Calculated properties

compound, case, method, remark, mean length of the stretching bonds [Å]
(101)-oriented alpha-cristobalite SiO2 with 4.9 Q3 Si-OH surface sites per nm², "band of the Si-O stretch of OH bonded to Si (the higher in wavenumber of 2 such; one mode per cell) at the reacting site after the step O-SiMe3* + SiH2(NEt2)2 → O-SiH2(NEt2)* + SiMe3(NEt2) (earlier: SiMe3(NMe2) binds at O-H and loses NMe2 as HNMe2), lateral cell size 1.6 nm²", PBEsol, the product may have lower forms, 1.621
amorphous Si3N4 with 4.3 F and 4.3 NH per nm², "band of the N-H stretch of hydrogen-bonded NH bonded to two Si (2 modes per cell), 1.2 nm² cell", rev-vdW-DF2, "one small patch, and a learned potential made the glass", 1.024
bare amorphous InGaZnO4, "band of the symmetric C-H stretch of CH3 bonded to Ga (one mode per cell) at the reacting site after the step AlMe2* → AlMe* + Me* (earlier: AlMe3 monomer dissociates at its bond to Me), 1.2 nm² cell", rev-vdW-DF2, "one small patch, and a learned potential made the glass; the product may have lower forms", 1.100
otherwise hydrogen-covered silicon (110) face, "band of the Si-H stretch of SiH bonded to three Si (4 modes per cell) beside the reacting site before the step SiCl4(g) → SiCl3* + Cl* (at two bonded surface atoms (bare Si and bare Si)), lateral cell size 1.3 nm²", PBEsol, -, 1.509